First-principles data

When gaseous W(NH2)3⁺ (triplet, cation of: triamidotungsten) is calculated with ωB97X-D3(BJ) (remark: a ground state's spin is unsure), the W-N distance (center to ligand) is 1.901 Å, the smallest N-W-N angle is 112 degrees and the largest N-W-N angle is 128 degrees. When the gas-phase protolysis WF6 + HN(CH3)2 → W(N(CH3)2)F5 + HF is calculated with ωB97X-D3(BJ), the W-N distance (new bond in the first product) is 1.91 Å, the W-N Mayer bond order (new bond in the first product) is 1.33, the Hirshfeld charge on the W in the first product is 0.89 e, the H-F distance (new bond in the second product) is 0.93 Å and the H-F Mayer bond order (new bond in the second product) is 0.97. When the WO₂Cl₂ + SiH₃N(CH₃)₂ → WO₂(N(CH₃)₂)Cl + SiH₃Cl metathesis in the gas phase is calculated with ωB97X-D3(BJ), the W-N distance (new bond in the first product) is 1.91 Å, the W-N Mayer bond order (new bond in the first product) is 1.19, the Hirshfeld charge on the W in the first product is 0.77 e, the Si-Cl distance (new bond in the second product) is 2.05 Å, the Si-Cl Mayer bond order (new bond in the second product) is 1.13 and the Hirshfeld charge on the Si in the second product is 0.34 e.